interstitial F in amorphous In-Ga-Zn oxide (In:Ga:Zn = 2:3:1), Fermi level at the conduction band minimum, against ½F2
functional: HSE
remark: a learned potential made the glass; not checked against measurements
σ of the defect formation energy E^f over all sampled sites for q = -1: 0.28 eV

an O vacancy in amorphous In-Ga-Mg oxide (In:Ga:Mg = 1:1:1), Fermi level at the conduction band minimum, against ½O2
functional: DD-PBE0
remark: a learned potential made the glass; not checked against measurements
σ of the defect formation energy E^f over all sampled sites for q = +2: 0.62 eV

Cl on O's site in amorphous Ga-Zn oxide (Ga:Zn = 1:1), Fermi level at the conduction band minimum, against ½Cl2 and ½O2
functional: r²SCAN
remark: a learned potential made the glass; not checked against measurements
σ of the defect formation energy E^f over all sampled sites for q = +1: 0.29 eV

Cl interstitial in amorphous In-Ga-Zn-O (In:Ga:Zn = 4:1:1), Fermi energy at E_C, chemical potential set by ½Cl₂
functional: DD-PBE0
remark: a learned potential made the glass; not checked against measurements
σ of the defect formation energy E^f over all sampled sites for q = -1: 0.31 eV

O-vacancy defect in an a-Sn-Zn-O film composition of Sn:Zn = 1:1 (atomic), Fermi energy at E_C, chemical potential set by ½O₂
functional: HSE
remark: a learned potential made the glass; not checked against measurements; some of its traps are shallow in r2SCAN, and may ionise in a larger cell
σ of the defect formation energy E^f over all sampled sites for q = 0: 0.50 eV

F on O's site in amorphous Ga-Zn oxide (Ga:Zn = 1:2), Fermi level at the conduction band minimum, against ½F2 and ½O2
functional: DD-PBE0
remark: a learned potential made the glass; not checked against measurements
σ of the defect formation energy E^f over all sampled sites for q = +1: 0.33 eV

H_O in a-InTiO (In:Ti = 5:1), E_F at the conduction band edge, referenced to half the total energies of O₂ and H₂
functional: DD-PBE0
remark: a learned potential made the glass; not checked against measurements; single trapped electrons weren't searched, and may be lower in hybrids; some of its traps are shallow in r2SCAN, and may ionise in a larger cell; at some sites another trap is over 1 eV lower
σ of the defect formation energy E^f over all sampled sites for q = -1: 0.76 eV